First-principles data

La2Mg6Ga3 in P-62m by r²SCAN → quadrupole coupling size (Ga) 16.3 MHz, highest NQR line (Ga) 8.48 MHz
Nb₂MnFe₃ in R3̄m, no. 166 by r²SCAN → quadrupole coupling size (Mn) 14.8 MHz, highest NQR line (Mn) 4.45 MHz, field gradient Vzz (Fe) -3.44 ×10²¹ V/m², field gradient's asymmetry (Fe) 0.26
NaGaOSe in Pmc2₁, no. 26 by r²SCAN → quadrupole coupling size (Ga) 24.3 MHz, highest NQR line (Ga) 12.3 MHz, field gradient Vzz (O) 8.63 ×10²¹ V/m², field gradient's asymmetry (O) 0.66, quadrupole coupling size (O) 5.34 MHz, highest NQR line (O) 1.50 MHz
BaCuCo₂Cl₈ in P1̄, no. 2 by r²SCAN+U+rVV10 → quadrupole coupling size (Cu) 85.7 MHz, highest NQR line (Cu) 42.8 MHz, field gradient Vzz (Co) -1.60 ×10²¹ V/m², field gradient's asymmetry (Co) 0.40, quadrupole coupling size (Co) 16.2 MHz, highest NQR line (Co) 3.41 MHz